molybdenum disilicide (Fm3̄m) / BLYP / DOS within ~0.2 eV of EF 0.860 states/eV per atom / Fermi velocity averaged over the Fermi surface 3.641 10⁵ m/s / ΔE relative to P6222 552.8 meV atom⁻¹
TaVS₅ (P2/m), pressure: 6 GPa / PET-OMAD-S (machine-learned potential) / V/N 17 Å³/atom
NbMo₃S₄Se₄ (P3m1), (0001) biaxial strain, ε∥ = +4.5%, ε⊥ = 0 / GFN1-xTB (tight binding) (remark: doubtful: it relaxed to a cell whose proportions differ from the given one's by over 8%) / computed band gap 0.0 eV
orthorhombic perovskite lanthanum indate, uniaxial [010] strain of +0.75% / PBE / harmonic average of the effective mass of holes over crystal directions 1.097 mₑ / strain energy Es 0.237 meV atom⁻¹ / uniaxial stress (tension positive) 0.844 GPa
Li₂CdSiO₄ (C2/m), +2.4% biaxial strain parallel to (001) / PBE (remark: doubtful) / harmonic average of the effective mass of holes over crystal directions 1.358 mₑ
LiAgTaNbO6 (R3), +2% uniaxial strain along [1-100] / r2SCAN (remark: doubtful) / me* 1.14 mₑ
Sc₃In₂Al₃N₈ (Cm), Cm atomic arrangement with 50% mixed pairs / PET-OMAD-S+D3(BJ) (machine-learned potential) / ΔE relative to the C2/m ordered structure (33% unlike pairs) 0.989 meV atom⁻¹
Zr₂NO (R3̄m), pressure: 10 GPa / RPBE / DOS within ~0.2 eV of EF 0.375 states/eV per atom / Fermi velocity averaged over the Fermi surface 7.643 10⁵ m/s
AgNiAsBr (R3m) / PBE / formation enthalpy -0.1 eV atom⁻¹
C14 ScFe₂, +1% biaxial strain parallel to (0001) / PBEsol / computed band gap 0.0 eV
SrPb₂Cr₃O₉ (Fmm2) / PBE+U / lattice parameter a 7.861 Å / unit-cell edge length b 23.46 Å / c-axis lattice parameter 7.807 Å
Ba8P4OH2 (I4/mmm) / PBEsol (remark: doubtful) / lattice parameter a 4.966 Å / average distance from the P site to its first coordination shell 3.532 Å
CoPt₅GeSi₅ (Pm) / r2SCAN (remark: doubtful: it includes the strain energy of another functional's geometry) / formation enthalpy -0.5 eV atom⁻¹
Mg₄AsI₅ (P6̄2m) / PBEsol / me* 0.21 mₑ
Sn3Se5S, sheet / revTPSS (remark: doubtful) / CBM depth below vacuum 5.3 eV
Na₃ScF₂Cl₄ (I4/mmm) / MS2 (remark: doubtful: it includes the strain energy of another functional's geometry) / formation enthalpy -2.4 eV atom⁻¹